First-principles data

Ta2Al3 (Cmcm) (at 5 GPa) was studied in PBEsol, where its mean atomic volume equals 15.7 Å³ per atom. Within PBEsol, Ru2Al3 (I4/mmm) (-0.5% biaxial strain in the (001) plane) is found to have a mean atomic volume of 13.4 Å³ per atom. Within PBEsol, TiZn7 (Fm-3m) is found to have a mean atomic volume of 14.5 Å³ per atom. B6NP4As (P3m1) (at 2.5 GPa) was studied in PET-MAD-S 1.6 (machine-learned potential), where its mean atomic volume equals 11.0 Å³ per atom.